Simulation summary

GFN1-xTB (tight binding) gives wurtzite Si<sub>0.5</sub>Ge<sub>0.5</sub> a mean atomic volume of 23.2 Å^3/atom.